Calculations on Zr replacing Ti (ZrTi) in a sheet of TiCl<sub>2</sub> (titanium(II) chloride) (1 in 12) with r2SCAN yield an ionization potential (IP) of 4.4 eV.
Calculations on the (001) surface of Rb2MoO2S2 in C2/c (12.7 Å film) with MGGAC yield an ionization potential (IP) of 6.2 eV.
With PBEsol, we obtain for Ag<sub>2</sub>CdSiSSe<sub>3</sub>(010) surface in Cm, #8 (8.2 Å film) an ionization potential (IP) of 5.8 eV.
With r2SCAN+D3(BJ), we obtain for Rb<sub>2</sub>PdH<sub>4</sub>(100) surface in P4<sub>2</sub>/mnm, #136 (8.7 Å film) an ionization potential (IP) of 4.5 eV.
Calculations on La<sub>3</sub>CuO<sub>6</sub>(110) surface in P2/m, #10 (12.6 Å film) with EV93 yield an ionization potential (IP) of 4.6 eV.
With HSE06, we obtain for ordered Ga<sub>0.4</sub>Al<sub>0.6</sub>N(001) surface in I4/mmm, #139 (10.3 Å film) an ionization potential (IP) of 5.6 eV.
With optB86b-vdW, we obtain for a free-standing 2D crystal of ordered W<sub>0.5</sub>Mo<sub>0.5</sub>S<sub>1.5</sub>Se<sub>0.5</sub> (remark: doubtful) an ionization potential (IP) of 6.0 eV.
Calculations on FrLuS<sub>2</sub>(11-20) surface in R-3m, #166 (4.0 Å film) with sX-LDA yield an ionization potential (IP) of 5.5 eV.
With PBEsol, we obtain for the (110) surface of Mn2As2O7 in C2/m (15.7 Å film) (remark: not the ground state) an ionization potential (IP) of 5.1 eV.
With LDA, we obtain for a free-standing 2D crystal of In<sub>3</sub>Ga<sub>3</sub>Se<sub>4</sub>Te<sub>2</sub> in Cm, #8 (2 layers) (remark: doubtful) an ionization potential (IP) of 5.3 eV.
Calculations on Cs<sub>2</sub>KIrF<sub>6</sub>(110) surface in Fm-3m, #225 (12.8 Å film) with r2SCAN yield an ionization potential (IP) of 4.1 eV.
With HISS, we obtain for Ca<sub>2</sub>H<sub>3</sub>Br(10-10) surface in P-3m1, #164 (10.0 Å film) an ionization potential (IP) of 4.1 eV.
Calculations on CsAsH<sub>2</sub>(010) surface in Cm, #8 (14.8 Å film) with PBEsol yield an ionization potential (IP) of 3.4 eV.
Calculations on a free-standing 2D crystal of Nb<sub>2</sub>Mo<sub>3</sub>S<sub>7</sub>Se<sub>3</sub> with HSE06 (remark: doubtful) yield an ionization potential (IP) of 6.3 eV.
Calculations on a (001) film of BaCaSn (about 10 Å thick, with Mg for the outermost Ba) with MVS yield an ionization potential (IP) of 3.3 eV.
Calculations on Br replacing I (BrI) in a sheet of ThNI (thorium nitride iodide) (25% Br) with PBEsol+D3(BJ)+SOC yield an ionization potential (IP) of 5.7 eV.
Calculations on the (010) surface of BaMo2F8 in Immm (4.2 Å film) with WC (remark: not the ground state) yield an ionization potential (IP) of 4.7 eV.
With HISS, we obtain for a free-standing 2D crystal of In<sub>3</sub>Ga<sub>3</sub>STe<sub>5</sub> in Cm, #8 (1 layer) (remark: doubtful) an ionization potential (IP) of 5.8 eV.
With SCAN+rVV10, we obtain for ordered Cs<sub>0.2</sub>Rb<sub>0.8</sub>Br(100) surface in Immm, #71 (9.8 Å film) an ionization potential (IP) of 5.7 eV.
With HISS, we obtain for Na<sub>3</sub>LaCl<sub>6</sub>(11-20) surface in R-3, #148 (3.5 Å film) an ionization potential (IP) of 8.6 eV.
Calculations on ordered Cd<sub>0.4</sub>Zn<sub>0.6</sub>S<sub>0.4</sub>Te<sub>0.6</sub>(11-20) surface in R3m, #160 (6.3 Å film) with HISS yield an ionization potential (IP) of 6.2 eV.
Calculations on a sheet of Ga2SeS in Pm (2 layers) with HSE06+D3(BJ) yield an ionization potential (IP) of 6.2 eV.
With MS0, we obtain for ordered MgSe<sub>0.25</sub>Te<sub>0.75</sub>(11-20) surface in R3m, #160 (11.2 Å film) an ionization potential (IP) of 6.1 eV.
With LDA, we obtain for Mg<sub>2</sub>Sn<sub>2</sub>GeO<sub>8</sub>(100) surface in C2/m, #12 (5.0 Å film) an ionization potential (IP) of 7.1 eV.
Calculations on a free-standing 2D crystal of Bi<sub>5</sub>SbSe<sub>3</sub>Te<sub>6</sub> with LDA (remark: doubtful) yield an ionization potential (IP) of 5.7 eV.
Calculations on Cs<sub>2</sub>NaFeH<sub>6</sub>(11-20) surface in P-3m1, #164 (12.3 Å film) with HSEsol (remark: doubtful: this k-mesh is coarse for a metal) yield an ionization potential (IP) of 3.6 eV.
Calculations on a slab cut parallel to the (100) plane of RbIn<sub>4</sub>I<sub>5</sub> (about 11 Å thick ({310} on the underlying cubic axes)) with LDA yield an ionization potential (IP) of 4.7 eV.
With HSE06, we obtain for a slab cut parallel to the (100) plane of KMnF<sub>3</sub> (potassium trifluoromanganate) (about 9 Å thick) (remark: not the ground state) an ionization potential (IP) of 5.5 eV.
With rVV10, we obtain for a free-standing 2D crystal of MoTe<sub>2</sub> (molybdenum(IV) telluride) in P-6m2, #187 (1 layer) an ionization potential (IP) of 5.0 eV. Experimentally, MoTe2 (P63/mmc) has an ionisation energy of 4.9 eV ((0001) face, photoemission).
Calculations on Hg<sub>3</sub>STe<sub>2</sub>(100) surface in Imm2, #44 (6.7 Å film) with PBEsol yield an ionization potential (IP) of 5.1 eV.
Calculations on a slab cut parallel to the (001) plane of RbAgS<sub>3</sub> (about 10 Å thick (on the ordered crystal's own axes), with O for the outermost S) with vdW-DF2 yield an ionization potential (IP) of 4.5 eV.
With r2SCAN, we obtain for the (11-20) surface of CsBiSTe in R3m (13.0 Å film) an ionization potential (IP) of 4.2 eV.